Calculations on the (100) facet of aluminum molybdenum oxide Al3MoO6 (P2_1/m, no. 11) with r²SCAN+U yield an ionization potential (IP) of 5.68 eV.
Calculations on Cd2Zn3Se3S2 (Cmc2_1, no. 36) (start: r²SCAN) with G₀W₀@r²SCAN yield a minimum over k of E_c(k) − E_v(k) in r2SCAN-based G0W0 of 2.55 eV and an offset of the smallest direct gap above the band gap in G0W0 starting from r2SCAN of 0.00 eV.
With r2SCAN meta-GGA, we obtain for ScTi3Sn7SbO16 (P1, no. 1) an area fraction of the dominant facet family in the Wulff shape of 21 %.
With r2SCAN meta-GGA, we obtain for Ac4Sb3F3 (R-3m) a bulk modulus K of 62 GPa.
Calculations on LaYCuPO2 (P6_3mc, no. 186) with r2SCAN meta-GGA yield a magnetization M of 0.00 μB/atom.
With r2SCAN meta-GGA, we obtain for the calcium hafnium titanium oxide Ca2HfTiO6 (P2_1/c, no. 14) a mass density of 5.60 g/cm³.
With HSE06 with spin-orbit coupling, we obtain for Be4TeSe3 (P3m1, no. 156) an E_g,dir − E_g (HSE06+SOC) of 0.53 eV and a spin–orbit lowering of the HSE06 gap E_g of 0.32 eV.
Calculations on MnSb10Te7 (P-3m1, no. 164) with r²SCAN+rVV10 yield a mass density of 6.45 g/cm³, an energy above the convex hull of competing phases of 21 meV atom⁻¹, a crystal binding energy relative to isolated atoms of 2.84 eV per atom and a DOS at E_F of 0.05 per eV per atom.
Calculations on Dy2CdO2(BH4)2Br2 (P-3, no. 147) with r²SCAN+rVV10 yield a mass density of 5.20 g/cm³.
Calculations on the (100) facet of CaSi4O9 (P-1, no. 2) with r2SCAN meta-GGA yield a surface energy per unit area of 0.65 J m-2.
Calculations on the cesium praseodymium gold sulfide Cs17Pr18AuS36 (Amm2, no. 38) with HSEsol (remark: 4f moments left out) yield a magnetization M of 0.00 μB/atom.
Calculations on the potassium zinc arsenide KZnAs (P4/nmm, no. 129) with r2SCAN meta-GGA yield a computed band gap of 0.35 eV.
Calculations on the barium strontium lanthanum oxide Ba4Sr3LaO8 (I4/mmm, no. 139) with r²SCAN+rVV10 yield a magnetization M of 0.00 μB/atom.
With r²SCAN+rVV10, we obtain for the (100) surface of cubic BaSnO3 (Pm-3m) (against: water) (remark: from the mean of two faces 2.0 eV apart) an ionization potential (semilocal DFT) of 5.05 eV and an electron affinity (semilocal DFT) of 3.37 eV. Experiment gives BaSnO3 (Pm-3m) an ionisation energy of 7.01 eV and an electron affinity of 3.91 eV.
Calculations on Zn2Al2Se5 (P21) with HSEsol yield an E_form of -0.90 eV per atom.
Calculations on the (02-21) facet of La2MgSiO6 (R-3, no. 148) with r2SCAN meta-GGA yield a surface energy per unit area of 1.46 J m-2.
Calculations on the copper titanium ruthenium oxide CuTiRuO6 (Cmmm, no. 65) with r2SCAN meta-GGA yield an E_form of -1.65 eV per atom.
With r2SCAN meta-GGA, we obtain for Y2Se3 (Ia-3) a V/N of 29.1 Å³/atom.
With the study of a defect (r²SCAN, against HSE06's band edges), we obtain for a hydrogen interstitial in Cu2CdSiS4 (I-42m, no. 121) a defect formation enthalpy at mid-gap E_F under the growth conditions most favourable to the defect of 1.91 eV.
With r2SCAN meta-GGA, we obtain for CsRb2Cu3(AsO4)2 (R-3m) a mass density of 4.42 g/cm³, an energy above the convex hull of competing phases of 17 meV atom⁻¹ and a crystal binding energy relative to isolated atoms of 4.05 eV per atom.
With r2SCAN meta-GGA, we obtain for the ruthenium osmium silicide Ru3OsSi4 (Im-3m, no. 229) an E_form of -0.57 eV per atom.
Calculations on Fe3Co4Zn intermetallic (Im-3m, no. 229) with r2SCAN meta-GGA yield a max. atomic moment of 3.02 μB, a μ_0M_s of 1.92 T, an abs(P(E_F)) of 68 % and an energy change from FM to the most stable non-FM ordering of 184 meV per magnetic atom.
Calculations on the (101) facet of PbICl (P4/nmm, no. 129) with r²SCAN+rVV10 yield a surface energy per unit area of 0.31 J m-2.
Calculations on CsSe3S3 (P1, no. 1) with HSE06 hybrid DFT yield a computed band gap of 2.07 eV.
Calculations on the (001) facet of Nb3CN4 (P4_2/n, no. 86) with r2SCAN meta-GGA yield a surface energy per unit area of 0.15 J m-2.
Calculations on the (111) facet of Re2FeNi12Ir8B6 (Fm-3m, no. 225) (slab: large) with r2SCAN meta-GGA yield a r²SCAN adsorption energy of H2O of -0.66 eV.
With r2SCAN meta-GGA, we obtain for TiTa2Co2CuInSn2 (Imm2) an E_form of -0.17 eV per atom.
Calculations on CsSc16Hf6Te36 (P2/m) with r²SCAN+rVV10 yield an E_form of -1.29 eV per atom.
With HSE06 hybrid DFT, we obtain for CsNb3O8 (Cmcm) a computed direct gap E_g^dir of 4.40 eV, a bandgap calculated with spin–orbit coupling (SOC) of 4.13 eV, a mass density of 4.55 g/cm³ and an energy above the convex hull of competing phases of -20 meV atom⁻¹.
Calculations on the manganese tungsten sulfide MnW18S35 (P3m1, no. 156) with r²SCAN+rVV10 yield a mass density of 7.71 g/cm³, an energy above the convex hull of competing phases of 44 meV atom⁻¹ and a crystal binding energy relative to isolated atoms of 5.72 eV per atom.
With r2SCAN meta-GGA, we obtain for the (010) facet of platinum silicide Pt3Si (Cmcm, no. 63) a surface energy per unit area of 1.70 J m-2.
With r2SCAN meta-GGA, we obtain for the (21-30) facet of magnesium tantalum arsenide MgTaAs2 (P6_3/mmc, no. 194) a surface energy per unit area of 1.09 J m-2.